First-principles data

In₂TeSe [No. 8] by LAK (remark: doubtful: it includes the strain energy of another functional's geometry) => ΔH_mix relative to InSe (R3m) and InTe (R3m) 7.751 meV per atom
Cs₂HfCl₄Br₂ [No. 12], biaxially strained by +2% in the (100) plane by r²SCAN => wavenumber of the lowest-lying optical phonon at the Brillouin zone centre (negative if imaginary) 32.00 cm⁻¹, orientationally averaged electronic relative permittivity εr,∞ 2.887, polarization-averaged long-wavelength refractive index 1.699
B₃Al₄P₃As₄ [No. 160] by HSE12s => calculated minimum vertical band gap 1.370 eV
TiSi4C5 [I-4] by GFN1-xTB (tight binding) => elastic modulus C33 267.8 GPa, elastic modulus C44 124.1 GPa, Hill-averaged Poisson ratio 0.278, polycrystalline longitudinal sound velocity 9.819 km s⁻¹, shear sound speed (polycrystalline) 5.449 km s⁻¹, ΘD (elastic) 804.3 K
TlTeS [No. 63], under an applied pressure of 4.5 GPa by HISS (remark: doubtful: it relaxed to a cell whose proportions differ from the given one's by over 8%) => DOS within ~0.2 eV of EF 0.115 states/eV per atom
MoIr [No. 123] by PET-OMAD-S (machine-learned potential) => elastic modulus C44 202.8 GPa, Hill-averaged Poisson ratio 0.266, polycrystalline longitudinal sound velocity 5.668 km s⁻¹, shear sound speed (polycrystalline) 3.203 km s⁻¹, ΘD (elastic) 434.6 K
Ta₅Nb [No. 123] by HSE12+SOC => DOS within ~0.2 eV of EF 1.065 states/eV per atom
FrPtCl₅F [No. 8] by GGA-PBEsol => heat of formation -0.99 eV/atom
SnSiO₄ [No. 47] by HSE => heat of formation -1.96 eV/atom
BaCuZnAs2 [I-4m2] by GGA-PBEsol => B0 61 GPa
Ti₃Ir [No. 71] by MACE-MPA-0 (machine-learned potential) => heat of formation -0.57 eV/atom
Hf₂VN₃ [No. 71] by PET-OMat-S (machine-learned potential) (remark: without LO-TO splitting) => maximum zone-center phonon frequency (no LO-TO splitting) 567 cm⁻¹
HfTiGe₂O₈ [No. 82], in the unit cell of HfZrGe₂O₈ by r²SCAN => calculated minimum vertical band gap 2.901 eV
KNa₂Sb [No. 225] by HSE => cell volume per atom 28.8 Å3/atom
PdAg₃ [No. 221] by rMS-RPBEl => cell volume per atom 16.6 Å3/atom
LiVSeS₂ [No. 8] by GGA-PBEsol (remark: doubtful: it relaxed to a cell whose proportions differ from the given one's by over 8%) => cell volume per atom 21.8 Å3/atom
HgGaBr4 [P-1] by GW (G₀W₀@r2SCAN) => calculated minimum vertical band gap 4.490 eV
W2CrSe4Te2 [P3m1], -3.6% uniaxial strain along [0001] by r2SCAN+rVV10 (remark: not the ground state; doubtful; without LO-TO splitting) => maximum zone-center phonon frequency (no LO-TO splitting) 351 cm⁻¹
Mg₂Cd₃S₅ [No. 160], +1.5% biaxial (0001) strain at constant perpendicular cell length by r²SCAN => static relative permittivity 8.1
LaPdP [No. 194] by GGA-PBEsol => a-axis length 4.226 Å, cell parameter along the c axis 7.917 Å, density 7.495 g cm⁻³, ⟨dNN⟩ 2.674 Å [measured: a = 4.269, c = 7.909 Å (Ni2In type)]
CdZnSeTe [No. 156], -4.5% biaxial (0001) strain at constant perpendicular cell length by r²SCAN => E_strain 43.84 meV per atom, average in-plane stress (σxx + σyy)/2 (tensile > 0) -5.983 GPa
Ta₂Ti₂GeSi [No. 99] by r²SCAN => heat of formation -0.54 eV/atom
Hg₂InAlI₄ [No. 1] by r²SCAN => calculated minimum vertical band gap 2.368 eV
RaPdCl6 [R-3m] by r²SCAN => cell volume per atom 26.6 Å3/atom
Ba₅P₄ [No. 64], biaxially strained by +1.5% in the (001) plane by vdW-DF2 => E_strain 3.220 meV per atom, average in-plane stress (σxx + σyy)/2 (tensile > 0) 1.016 GPa
AlSbO₃ [No. 160] by M06-HF => calculated minimum vertical band gap 10.67 eV
Mg₂Zn₂S₃Te [No. 65] by GGA-PBEsol => wavenumber of the lowest-lying optical phonon at the Brillouin zone centre (negative if imaginary) -112.9 cm⁻¹
In3AlP4 [R3m] by PET-OMAD-S (machine-learned potential) => cell volume per atom 24.1 Å3/atom
SrCuH₄ [No. 140] by r²SCAN => DOS within ~0.4 eV of EF 0.321 states/eV per atom
PtBr3I [C2/m] by TASK => calculated band gap Eg 0.65 eV
Mg₄SSe₂Te [No. 115] by PET-OMAD-S (machine-learned potential) (remark: without LO-TO splitting) => maximum zone-center phonon frequency (no LO-TO splitting) 324 cm⁻¹
TiAuIn [No. 216] by MS0 => heat of formation -0.49 eV/atom